Simulation summary

We ran r2SCAN on r2SCAN+rVV10 geometries on a Cl atom (in Cl3Zr; bonded to Zr; accepting an H bond from O; one of 3 alike) of the adsorbed product of the step O-H* + ZrCl4 → O-ZrCl3* + HCl on hydroxylated wurtzite ZnO(10-10) bearing terminal OH, bridging OH and H2O at 3.0, 3.0 and 3.0 per nm² respectively (coverage = 0.75/nm2) (remark: the product may have lower forms) and found that its ground-state q_Bader(Cl) is -0.70 e, its Q_Bader of Cl (final state, incl. core-hole charge) is 0.02 e, its gain in QTAIM electron population of the adsorbate due to the core hole (exaggerates the charge transfer) is 0.22 and its spread of initial-state Cl 2p3/2 binding-energy shifts over like sites (maximum minus minimum) is 0.37 eV. We ran LAK on r2SCAN geometries on a Zn atom (bonded to 5 O at 2.00 to 2.17 Å) in amorphous ternary oxide containing indium and zinc in a mole ratio of 1 to 5 (undefected host, quenched structure no. 3) (remark: such values missed their lab check; a learned potential made the glass) and found that its ⁶⁷Zn quadrupolar coupling constant C_Q is 19.2 MHz.